Calculated properties

BEEF-vdW on rev-vdW-DF2 geometries predicts that an ordered monolayer of the carboxylic acid C8H8O2 (R-COOH → RCOO* + ½ H2, R = benzyl) on bare Cu(100) substrate (remark: this kind of calculation missed its lab check) has a packing density with the lowest energy per molecule (out of 3.94, 4.51 and 5.26) of 3.94 molecules/nm². r²SCAN predicts that a He(i) center in tetragonal titanium monoaluminide [#123] (another low-energy site, He with 2 Ti and 2 Al neighbors, 1.57 Å from the nearest ideal Ti lattice position) (remark: run without spin, though r2SCAN would give the crystal moments) has a Bader charge of He of -0.22 e and a Bader volume of He of 4.4 Å³. r²SCAN+rVV10 predicts that the band of the antisymmetric C-H stretch of CH3 bonded to Si (6 modes per cell) at the reacting site before the step O-SiMe3* + InMe3 → O-InMe2* + SiMe4 (earlier: SiMe3(NMe2) binds at O-H and loses NMe2 as HNMe2) on alpha-cristobalite SiO2 (101) surface carrying 4.9 × 10¹⁴ single silanols/cm² (simulation cell of 1.6 nm²) (remark: such values missed their lab check in r2SCAN+rVV10) has a harmonic wavenumber (intensity-weighted mean) of 3094 cm-1, an anharmonic wavenumber (Morse estimate) of 2968 cm-1 and a harmonic wavenumber with D in place of H of 2288 cm-1. TASK on r²SCAN geometries predicts that germanium (space group Fd-3m) substitutionally doped with zinc to 6.8×10²⁰ atoms/cm³ (1.56 atomic percent) (periodic dopants in the neutral charge state, undoped r2SCAN lattice vectors, spin-orbit effects omitted, bottom of the conduction band taken at L) (remark: the same calculation in HSE06 missed its lab check) has an optical effective mass of the holes of 0.304 m_e and a unscreened plasma energy of 2.49 eV.